We ran r²SCAN on Fe on Ti's site in anatase TiO2 (space group I41/amd) (net spin 5 μB at charge -1 and 4 μB at charge -2) (remark: one charge would lose its carrier to a band; depends on the cell's size; such energies were too low in their lab check) and found that its vertical photoionisation energy for electron release from charge state -2 is 0.11 eV. We ran PBE0-D3(BJ)/SMD//B3LYP-D4 with no outer waters and a literature proton hydration energy on the aqueous half-reaction [NiF4(H2O)2]⁻ + e⁻ ⇌ [NiF4(H2O)2]²⁻ (remark: the same calculation in ωB97M-V/SMD missed its lab check; the method's mean absolute error on like measurements is 0.38 V; a species may have a lower form) and found that its standard redox potential (vs. SHE) is 1.35 V. When a defect pair of titanium on the silicon site and carbon on the silicon site in β-silicon nitride (most stable geometry for each charge state) is calculated with DD-r2SCAN (remark: its two charges lie on unlike sites or axes; not checked against measurements), the (+/0) CTL above the VBM is 1.36 eV, the dε(+1/0)/dP, referenced to the VBM is -41 meV/GPa and the pressure coefficient of EC − ε(+1/0) is 55 meV/GPa. We ran HSE on Zn on Ga's site next to Zn on Ga's site in wurtzite GaN (space group P63mc) (charge 0, spin 1, about Cs symmetry, nucleus: N with 2 Ga at 1.93 Å and 2 Zn at 2.06 Å, with the most spin) (remark: probably depends on the cell's size) and found that its a_iso(¹⁴N) is 10.1 MHz, its axial part b of the ¹⁴N hyperfine interaction (A∥ = a_iso + 2b) is 12.1 MHz, its CQ(¹⁴N) is 3.53 MHz, its asymmetry of the EFG tensor is 0.24, its spin density integrated over the atom's Voronoi cell is 0.603 electrons and its integrated s spin density inside the atomic PAW sphere is 0.015 electrons. When Au_5 supported on the 0.5 ML (2×1) phase of O chemisorbed in the threefold hollows of Mo(110) (most stable structure located, not reacted with the substrate) is calculated with RPBE (remark: the same calculation in r2SCAN+rVV10 missed its lab check; a larger cell may hold a lower, longer shape), the Eb/n relative to isolated adatoms (positive = attractive) is 0.02 eV, the energy to remove one atom from the cluster as an isolated adatom is -0.10 eV, the E_form per atom (vs. bulk metal) is 0.22 eV, the average binding energy per atom of the supported cluster, free-atom reference (positive = bound) is 2.24 eV and the E_3 + E_2 − EN (adsorbed clusters, N the total number of atoms) is -0.33 eV. We ran HSE on a defect pair of sulfur on the arsenic site and a gallium antisite on the arsenic site in gallium(III) arsenide (charge +1, spin 1, about Cs symmetry, nucleus: Ga with 3 As at 2.44 to 2.47 Å and 1 Ga at 2.52 Å, 2.52 Å from the atom with the most spin) (remark: the ground state is unsure; the isotropic part lacks core polarization) and found that its gallium-69 contact hyperfine constant is 122 MHz and its axial hyperfine coupling constant b of ⁶⁹Ga (with A∥ = a + 2b) is 24.9 MHz. When a C atom (in CO; bonded to O, and to 2 W of the surface) of the adsorbed product of the step Co(C5H5)(CO)* → Co(C5H5)* + CO* (earlier: CoCp(CO)2 dissociates at its bond to CO) on clean W(110) (θ = 0.88 nm⁻²) is calculated with r2SCAN on r2SCAN+rVV10 geometries (remark: the product may have lower forms), the C Bader charge (ground state) is 0.33 e, the net Bader charge of the core-ionized carbon atom, core-hole charge included is -0.32 e and the extra electrons in the adsorbate's Bader volumes with the core hole relative to the ground state (overestimate of charge transfer) is 1.11. We ran PBEsol on rescaled r2SCAN geometries on a self-supporting film (orientation (10-10), thickness 1.9 nm) of trigonal Pd2Al3 (space group P-3m1) (16-atomic-layer slab with two Al-terminated surfaces) (remark: this method missed its lab check on elements' work functions) and found that its work function Φ is 4.02 eV. We ran r2SCAN+rVV10 on the band of the N-C stretch of CH2 bonded to C and N (mixed with the N-C stretch of CH3 bonded to N; the highest in wavenumber of 3 such; 3 modes per cell) at the reacting site after the step Hf(NEtMe)4 → Hf(NEtMe)3* + NEtMe* on bare α-quartz SiO2(0001) reconstructed with surface Si-O-Si bridges (1.4 nm² supercell) (remark: not checked against measurements; the product may have lower forms) and found that its infrared band strength per cell for out-of-plane polarisation is 22 km/mol. We ran harmonic transition-state theory on r2SCAN+rVV10//rev-vdW-DF2 on the dissociation step N2(a) → 2 N(a) over Rh(211) with an adlayer of 9.4 NH per nm² (1.07 nm² surface supercell) (remark: the same calculation in rev-vdW-DF2 missed its lab check on clean surfaces' barriers; the barrier may be too high, as the path starts above the reactants' lowest state; the layer rearranges into a higher form than its reference, and a lower one may exist; the slab's lower magnetic state isn't used) and found that its log10(kf/s⁻¹) at 200 °C is -17.8, its log10(kf/s⁻¹) at 300 °C is -12.7, its log10(kf/s⁻¹) at 400 °C is -9.2 and its common logarithm of the reaction probability per surface collision from the gas phase at 300 °C, layer blocking not included is -25.2. We ran r2SCAN+rVV10 on Mo solute at the Rh(111)∥BLG coincidence-lattice interface (1 solute per 0.81 nm², 13:16 surface-cell coincidence, twist 13.9°, graphene strain -1.6% and -1.6%) (remark: not checked against measurements; an idealized interface, with no sites tried inside the graphene; the host has moments that may be an artifact) and found that its solute free-surface segregation energy, Rh fracture surface vs bulk Rh substitutional site (negative if favourable) is -0.37 eV. We ran rev-vdW-DF2//r2SCAN+rVV10 on the reaction Pt(MeCp)Me3 → C9H15Pt* + H* (dissociative adsorption) on O(2×2)/Pt(111) with O at a quarter of a monolayer in fcc sites (surface cell area 1.07 nm²) (remark: r2SCAN+rVV10 missed its lab check on barriers; its electronic state is in doubt) and found that its Ea (relative to the adsorbed state) is 1.07 eV, its ΔETS with reactants at infinite separation as reference is 0.00 eV, its activation energy for the back reaction is 0.48 eV and its overall energy barrier (largest rise from any state to a later one) is 1.07 eV.